DFT results

Within LDA, Ge2BiSbS6 (Cm) (remark: doubtful: it includes the strain energy of another functional's geometry) is found to have a formation energy of -0.37 eV/atom.
Within MS-B86bl, rhombohedral Al3As4B5N4 (R3m) (remark: doubtful: it includes the strain energy of another functional's geometry) is found to have a formation energy of -0.12 eV/atom.
SrCa2Pd9 (R-3m) was studied in r²SCAN (remark: doubtful: it includes the strain energy of another functional's geometry), where its formation energy equals -0.58 eV/atom.
tetragonal As4BiIn8P2Sb (I-42m) was studied in PBEsol, where its formation energy equals -0.12 eV/atom.
trigonal Al2N2Ti3V (P-3m1) (P-3m1 chemical order, 0% hetero-pairs) was studied in MACE-MPA-0 (machine-learned potential), where its formation energy equals -1.08 eV/atom.
kesterite-type CdCu2Se4Sn was studied in PBEsol+D3(BJ), where its formation energy equals -0.19 eV/atom.
Within r²SCAN, Ir2AgCuAl6 (P3m1) is found to have a formation energy of -0.53 eV/atom.
Within MACE-MPA-0 (machine-learned potential), monoclinic H2KO3PS (Cm) is found to have a formation energy of -1.65 eV/atom.